* Na18MnV5Cl36 [P2]: hybrid DFT (HSE06) ΔHf -1.79 eV/atom
* titanium rhenium germanide (Ti47ReGe48) [Pm]: DFT (r2SCAN) net magnetic moment μ 0.00 μB per atom
* copper nickel molybdenum oxide (Cu2Ni2Mo3O12) [Pnma]: DFT (r2SCAN) ΔHf -1.67 eV/atom
* BiSe (bismuth monoselenide) [Cmcm]: r2SCAN+D4 ΔHf -0.19 eV/atom; vs experiment: BiSe (P-3m1): formation enthalpy = -44 kJ/mol (298.15 K, solution calorimetry)
* Li-Pt-Cu-Sn compound Li3PtCu5Sn3 [Cmc2_1]: DFT (r2SCAN) net magnetic moment μ 0.00 μB per atom
* hafnium germanide (Hf6Ge11) [Amm2]: a learned potential, on a structure that the potential relaxed and DFT didn't MLIP-relaxed volume (no DFT relaxation) 18.27 Å³/atom, MLFF formation energy E_form of the MLFF-optimised structure without DFT re-optimisation -0.493 eV/atom, MLIP energy above competing phases (MLIP-relaxed structure, no DFT relaxation) 68 meV/atom
* Y3Bi5O12 [Fmm2]: DFT (r2SCAN) density 7.49 g cm⁻³, cohesive energy of the solid 5.11 eV/atom
* zinc-blende CdTe [F-43m]: r2SCAN+rVV10 density 5.76 g cm⁻³, cohesive energy of the solid 2.43 eV/atom; vs experiment: density = 5.86 g/cm³ (cubic), cohesive energy = 2.08 eV per atom (β, 298 K)
* calcium bismuth chromium oxide (Ca3Bi4Cr2O19) [R-3], (0001) face: r2SCAN+rVV10 (remark: from the mean of two faces 2.3 eV apart) semi-local DFT ionization potential (IP) 7.49 eV, E_vac − E_CBM (semilocal DFT) 5.62 eV
* LaInTi2Sb2O12 [P2/c]: DFT (r2SCAN) ΔHf -2.54 eV/atom
* Cs2NaLi4SbTe2 [I4/mmm]: G₀W₀@r2SCAN, before the exciton computed fundamental gap from G0W0 without electron–hole interaction 2.56 eV
* GdCu8Mg3AlSi3Te4Se12 [Pm]: hybrid DFT (HSE06) computed minimum direct band gap 1.19 eV